Simulation summary

Q: What does DFT (LDA) give for a free-standing 2D crystal of Ge2PBr (space group No. 31) (2-layer stack)?
A: The E_vac − E_VBM is 5.48 eV.

Q: What does optB88-vdW give for the (001) face of rocksalt PbTe (space group No. 225) (19.3 Å slab)?
A: The E_vac − E_VBM is 4.94 eV.
Experimentally, PbTe (Fm-3m) has an ionisation energy of 5 eV (photoemission threshold).

Q: What does DFT-HSE06 give for the (100) face of Hg2ZnTe3 (space group No. 44) (9.1 Å slab)?
A: The E_vac − E_VBM is 5.53 eV.

Task: estimate the DFT-PBEsol result for the (001) face of ZrHfO4 (space group No. 13) (5.3 Å slab).
Answer: E_vac − E_VBM 5.93 eV

Task: estimate the DFT (LDA) result for the (10-10) face of ScInN2 (space group No. 166) (3.8 Å slab).
Answer: E_vac − E_VBM 4.54 eV

Q: What does PBE+D3(BJ) give for the (110) face of Mg3ZnO4 (space group No. 123) (6.4 Å slab)?
A: The E_vac − E_VBM is 4.81 eV.

Task: estimate the rev-vdW-DF2 result for a sheet of Mo5Se7Te3 (space group Cm) (2 layers) (remark: doubtful).
Answer: E_vac − E_VBM 5.53 eV

Task: estimate the HSE06@PBE result for a free-standing 2D crystal of Janus SnSSe (1-layer slab) (remark: doubtful).
Answer: E_vac − E_VBM 6.77 eV

Task: estimate the HSE06@PBE result for the (100) face of LiSiNO (space group No. 29) (13.1 Å slab).
Answer: E_vac − E_VBM 7.00 eV

Task: estimate the DFT-r2SCAN result for the (100) face of α-RbAlF4 (space group No. 127) (10.4 Å slab).
Answer: E_vac − E_VBM 7.84 eV

Q: What does HSE06@PBE give for the (100) face of Cd2SeS (space group No. 31) (4.3 Å slab)?
A: The E_vac − E_VBM is 6.47 eV.

Task: estimate the rSCAN result for a sheet of ZrSn2Se5S.
Answer: E_vac − E_VBM 6.37 eV

Q: What does DFT-PBE give for the (010) surface of Ga3PAsSb (space group Cm) (8.2 Å film)?
A: The E_vac − E_VBM is 4.92 eV.

Q: What does DFT-PBEsol give for the (11-20) face of wurtzite BP (8.0 Å slab)?
A: The E_vac − E_VBM is 5.66 eV.

Task: estimate the DFT (LDA) result for the (001) face of rocksalt RbBr (space group No. 225) (10.2 Å slab).
Answer: E_vac − E_VBM 5.74 eV

Q: What does DFT-PBE give for the (001) surface of GeSiO4 (space group P21) (7.1 Å film)?
A: The E_vac − E_VBM is 8.07 eV.

Task: estimate the PBE+D3 result for the (110) face of AgPS3 (space group No. 12) (11.3 Å slab).
Answer: E_vac − E_VBM 5.78 eV

Task: estimate the PW91 result for a sheet of PbSiCTe (remark: doubtful).
Answer: E_vac − E_VBM 3.98 eV

Q: What does HSE06@PBE give for the (100) face of SnHfO4 (space group No. 65) (10.2 Å slab)?
A: The E_vac − E_VBM is 8.49 eV.

Task: estimate the PW91 result for the (010) face of MgBe3O4 (space group No. 8) (5.7 Å slab).
Answer: E_vac − E_VBM 6.07 eV

Q: What does DFT-HSE06 give for a free-standing 2D crystal of HfSeTe (remark: doubtful)?
A: The E_vac − E_VBM is 5.02 eV.

Task: estimate the DFT-PBEsol result for a sheet of PbSe (space group Cmcm) (1 layer).
Answer: E_vac − E_VBM 4.50 eV

Q: What does HSEsol give for the (11-20) face of CaGa2P2 (space group No. 194) (7.7 Å slab)?
A: The E_vac − E_VBM is 3.98 eV.

Task: estimate the DFT-PBEsol result for the (110) surface of Pb2SeTe (space group Pmc21) (9.5 Å film).
Answer: E_vac − E_VBM 4.47 eV

Q: What does DFT (LDA) give for the (11-20) surface of In2Ga3As4Sb (space group R3m) (8.4 Å film)?
A: The E_vac − E_VBM is 4.96 eV.

Task: estimate the DFT-PBE result for a free-standing 2D crystal of Hf3SSe5 (space group No. 8) (2-layer stack).
Answer: E_vac − E_VBM 5.84 eV

Q: What does DFT-HSE06 give for Hf_Ti^{×} in a sheet of Hf2TiS6 (supercell of 36 atoms)?
A: The E_vac − E_VBM is 6.68 eV.

Task: estimate the DFT-PBEsol result for the (11-20) face of MgZnO2 (space group No. 156) (4.9 Å slab).
Answer: E_vac − E_VBM 5.74 eV

Task: estimate the DFT-HSE06 result for a free-standing 2D crystal of Bi2Sb2SeTe5 (space group No. 12) (1-layer slab).
Answer: E_vac − E_VBM 5.32 eV

Q: What does DFT-r2SCAN give for the (11-20) face of SiGe (space group No. 156) (H-terminated 4.0 Å slab)?
A: The E_vac − E_VBM is 5.14 eV.

Q: What does DFT-HSE06 give for a neutral Mo vacancy (next to 2 S, 1 Se and 3 Te) in a sheet of Mo4SeS3Te4 (36-atom cell) (remark: doubtful)?
A: The E_vac − E_VBM is 5.77 eV.

Q: What does HSEsol give for a free-standing 2D crystal of β-InSe (2-layer stack)?
A: The E_vac − E_VBM is 6.17 eV.